Computed values

Calculations on the tetragonal Pb$_2$ZrTiO$_6$(100) [perovskite (110)]/perovskite LaLuO$_3$(100) interface with r2SCAN+rVV10 with HSE06 band edges yield a valence-band edge of Pb$_2$ZrTiO$_6$ above that of LaLuO$_3$ of 0.66 eV.
Calculations on P-3m1 CaMg2N2(0001) on R-3m KTbS2(0001) with r2SCAN+rVV10 with HSE06 band edges (remark: 4f levels left out) yield a valence-band edge of CaMg$_2$N$_2$ above that of KTbS$_2$ of -0.52 eV and a conduction-band edge of CaMg$_2$N$_2$ above that of KTbS$_2$ of -0.36 eV.
Calculations on Ru(0001) bonded to HfO$_2$(111) (baddeleyite type) with r2SCAN+rVV10 (remark: this method failed a lab check: a work of adhesion's change between two substrates) yield a reversible work per unit area to separate the interface into two free surfaces of 1.48 J/m², a work of adhesion (capped at twice the metal surface energy) of 1.48 J/m² and an equilibrium contact angle of 123 °.
With a dielectric-dependent hybrid with spin–orbit coupling, we obtain for the PbHfO$_3$–KTaO$_3$ heterointerface, pseudomorphic on KTaO$_3$(001) (remark: this method failed a lab check: barrier for electrons) a conduction-band edge of KTaO$_3$ above that of PbHfO$_3$ of -0.174 eV.